{"formula": "tetragonal YScRh2Te2", "sg": "P-4m2, No. 115", "xc": "RPA@r2SCAN", "remark": "doubtful: the result may have an error that comes from the set-up or the analysis", "energy relative to the composition-weighted average of ScRhTe and YRhTe in their F-43m forms [meV atom⁻¹]": 30.70}
{"formula": "cubic YSc3Rh4Te4", "sg": "P-43m, No. 215", "xc": "DFT-PBEsol", "energy relative to the composition-weighted average of ScRhTe and YRhTe in their F-43m forms [meV atom⁻¹]": 8.18, "VRH shear modulus G [GPa]": 52.61, "modulus of elasticity (Hill average) [GPa]": 137.7, "highest phonon frequency at q = 0 for the cell used in the calculation [cm^-1]": 242.7, "Hill-averaged Poisson ratio": 0.309, "longitudinal sound velocity vl (polycrystalline) [km s⁻¹]": 4.982}